Computed values

acetylacetone (enol) adsorbed on amorphous SiO2 with 4.1 F per nm², molecular adsorption, coverage 0.69 nm⁻²; r²SCAN+rVV10 (remark: one small patch, and a learned potential made the glass; the surface is metastable, as it has a lower form); shortest nonbonded distance from O of the adsorbed species to F of the substrate surface 2.90 Å
Ir(111), with a quarter layer of O in fcc hollows (2×2), C atom (in C5H4N; bonded to H and 2 C; one of 3 alike) of reacted pyridine (split into C5H4N (on Ir and O) and H (on Ir)), coverage 0.98 per nm²; r²SCAN+rVV10 (remark: other products may be lower); length of the C–H bond 1.08 Å; length of the shortest carbon–carbon bond 1.37 Å; maximum C–C bond length 1.41 Å; vertical position with respect to the top non-H surface atom prior to adsorption 2.9 Å
gaseous FeOF2, name: difluorooxoiron; ωB97X-D3(BJ); Fe Hirshfeld charge 0.73 e; O Hirshfeld charge -0.21 e; Hirshfeld charge on each F atom -0.26 e; Fe Hirshfeld spin population 3.21; O Hirshfeld spin population 0.51; unpaired spin population on each fluorine from Hirshfeld analysis 0.14
a single Cu adatom on W(110) with Zn in a quarter of its top layer; r²SCAN+rVV10 (remark: the added element's arrangement is assumed); nearest W neighbor distance at the minimum-energy binding site 2.51 Å; perpendicular height over the clean surface's highest atom, in the most favorable site 1.52 Å; Bader charge in the ground-state adsorption site -0.26 e; abs(μ_spin) on the adatom (Hirshfeld, lowest site) 0.00 μB
gaseous TiCl3Br, name: bromotrichlorotitanium; ωB97M-V//ωB97X-D3(BJ); VIE 11.11 eV
initial complex of ScBr₃ with Al(CH₃)₃ on the gas-phase ligand-exchange pathway to Sc(CH₃)Br₂ + Al(CH₃)₂Br, in the singlet electronic state; PBE0-D3(BJ)//ωB97X-D3(BJ) (remark: not checked against measurements); relative enthalpy at 298 K (vs. separated reactants) -84.4 kJ/mol
TiO₂ in its rutile form, (111) epilayer at 25% of the pseudomorphic strain on RhO₂, SG C2/m; r²SCAN+rVV10 (remark: not checked against measurements; its symmetry isn't settled); energy cost of straining the stress-free cell 1.6 meV per formula unit; average in-plane stress (tensile positive) -1.1 GPa; in-plane lattice-mismatch strain via basal parameter a (negative if compressive) -0.61 %; imposed in-plane lattice strain via the c-axis length (+ = tensile) 1.14 %
bare Mo(110), reaction SiMe3(NHSiMe3) → C6H18NSi2* + H* (by C-H scission; SiMe3(NHSiMe3) = hexamethyldisilazane), 1.12 nm² cell; optB88-vdW//r²SCAN+rVV10 (remark: r2SCAN+rVV10 missed its lab check on barriers); Ea from the adsorbed state 0.47 eV; energy of the transition state with respect to the separated reactants -0.45 eV
gas-phase reaction Zn(CF3)2 → Zn(CF3) + CF3; r²SCAN-D4//PBE0-D3(BJ) (remark: the same calculation in ωB97M-V missed its lab check); enthalpy of bond dissociation at 298 K 271.2 kJ/mol
attack of OH⁻ on SiF₃-OSi(CH₃)₃ (a cluster representing a silylated oxide or low-κ dielectric film) that breaks the Si–O bond in water, microsolvated by 3 extra waters, 1 mol/L etchant, associative route; r²SCAN-D4/SMD//B3LYP-D4 (remark: this method missed its lab check); maximum Gibbs energy rise from the reactants or any minimum to a later transition state at 25 °C 61.7 kJ/mol; log10 of the Eyring rate constant per bond (s⁻¹) at 25 °C and 1 M etchant 2.0
fluorine interstitial defect in amorphous In-Ga-Zn oxide of metal composition In:Ga:Zn = 2:2:1, fluoride site at q = -1, bond lengths F–Zn 2.09 Å, F–In 2.27 and 2.32 Å, Fermi level at the CBM, relative to ½F₂; r2SCAN (remark: a learned potential made the glass; not checked against measurements; one site in one model); formation energy at charge -1 -3.34 eV
gas-phase dissociation GeH2(OMe2) → GeH2 + Me2O; ωB97M-V//ωB97X-D3(BJ) (remark: not checked against measurements); bond dissociation energy (BDE) at 0 K 0.68 eV
isolated neutral Te–Hg atom pair, lowest state found, referenced to the free atoms; scalar-relativistic ωB97M-V (remark: not checked against measurements); V(r = 2.6 Å) -0.117 eV
Mo atom at the [12̄10]-axis symmetric tilt grain boundary on the (202̄1) plane of hcp Ru, one solute per 0.72 nm² of GB, occupying the Ru site that is most compressed; r2SCAN (remark: this method missed its lab check); E_seg vs. substitutional solute in bulk Ru (E_seg < 0: segregation favored) 0.05 eV
SiH3(NMe2) adsorbed on AlN(0001), with NH2 on three in four of the top Al atoms and NH3 on the rest, molecular adsorption, coverage 1.00 nm⁻²; ωB97M-V//r²SCAN+rVV10 (remark: not checked against measurements; the slab has an unscreened polarization field); adsorption energy, defined as E(adsorbate/surface) − E(surface) − E(free adsorbate) -0.56 eV
the gas-phase dissociative ionization e⁻ + RhMe(CO)2 → RhMe(CO)⁺ + CO + 2 e⁻; B2GP-PLYP-D3(BJ)//ωB97X-D3(BJ) (remark: not checked against measurements); 0 K thermochemical limit for the reaction 9.58 eV
amorphous InZnO_x (In/Zn = 2/1), Zn atom (bonded to 5 O; 3.60 Å from the defect) at interstitial H (charge -1; as a hydroxyl; nearest metals Zn at 2.2 Å, In at 2.6 Å, Zn at 2.9 Å, In at 3.1 Å and In at 3.1 Å); HSE06 on r²SCAN geometries (remark: such values missed their lab check; a learned potential made the glass; the structure isn't a minimum in HSE06; it may ionize in a larger cell; metals trap two of the electrons, and in HSE06 such forms are almost never as stable as charge +1; includes a lasting rearrangement of the glass); zinc-67 quadrupolar coupling C_Q 12.9 MHz
β-Si3N4 (P63/m), Fe on Si's site, charge 0, spin 2, about Cs symmetry, nucleus: Si with 4 N at 1.73 Å, 3.05 Å from the atom with the most spin; r²SCAN on HSE06 geometries (remark: the ground state is unsure; the isotropic part lacks core polarization); ²⁹Si isotropic hyperfine coupling constant -3.45 MHz; ²⁹Si anisotropic hyperfine parameter b (with A∥ = a + 2b) -0.61 MHz
HF-induced Hf–N bond rupture in the oxidized hafnium nitride surface model Hf(OH)₃-NHHf(OH)₃ under aqueous conditions, 3 additional explicit water molecules, 1 M etchant, pathway in which the metal first binds the incoming group; ωB97M-V/SMD//B3LYP-D4 (remark: this method missed its lab check; includes the metal's uptake of water; the metal may hold too few waters; forms with a further bridge, which can be much lower, were left out); Eel(reactant complex) − Eel(separated reactants) -245.6 kJ/mol; electronic energy ΔE of the first TS (formation of the hafnium-fluorine bond) with the isolated reactants as zero -223.4 kJ/mol; electronic energy change from separated reactants to the intermediate in which the metal has gained a ligand other than water and the bond is still intact -281.6 kJ/mol; electronic energy of the product complex relative to the isolated reactants -322.6 kJ/mol
La2Rh7 (R-3m), r2SCAN structure; r2SCAN; specific Sharvin conductance, (0001) plane 0.379 ×10¹⁵ S/m²; specific Sharvin conductance, (101̄0) plane 0.611 ×10¹⁵ S/m²; specific Sharvin conductance, (112̄0) plane 0.626 ×10¹⁵ S/m²; specific Sharvin conductance, (101̄1) plane 0.609 ×10¹⁵ S/m²
HfO₂ (P2₁/c, No. 14), baddeleyite phase, a < b < c, β = 100°, under hydrostatic tensile stress; r2SCAN; length of the most stretched Hf–O bond at 3% mean linear strain 2.485 Å
amorphous phase of In-Ga-Zn-O with 4:1:1 cation stoichiometry, In atom (bonded to 6 O; 3.96 Å from the defect) at interstitial H (charge -1; as a hydroxyl; nearest metals In at 2.5 Å, Zn at 2.6 Å, In at 2.7 Å, In at 2.7 Å and In at 3.0 Å); r2SCAN (remark: such values missed their lab check, which had only other elements; a learned potential made the glass; it may ionize in a larger cell; metals trap two of the electrons, and in HSE06 such forms are almost never as stable as charge +1; the sign means little, as η is near 1); C_Q (e²qQ/h) of ¹¹⁵In 140 MHz; EFG tensor asymmetry 0.96
aq. reaction producing GeHF(GeH₃)(SiH₃) + GeH₄ from HF + GeH(GeH₃)₂(SiH₃), pure water as a continuum only, non-dissociated solutes at 1 mol/L; PBE0-D3(BJ)/SMD//B3LYP-D4 (remark: checked against only a few measurements; the continuum hydrates HF too weakly); Gibbs free energy of reaction at 25 °C 0.7 kJ/mol
complex of In(CH₃)₂Cl with SiCl₃CH₃ formed when In(CH₃)₃ and SiCl₄ exchange ligands in the gas phase, in the singlet electronic state; ωB97X-D3(BJ); r_In–C (bond cleaved in the reaction) 3.99 Å; In-C Mayer bond order (bond broken by the reaction) 0.00; r_Si–Cl (bond cleaved in the reaction) 3.88 Å; Si-Cl Mayer bond order (bond broken by the reaction) 0.00; In-Cl bond distance (bond that forms during the reaction) 2.38 Å; Mayer bond order (MBO) of the In–Cl bond created during the reaction 0.85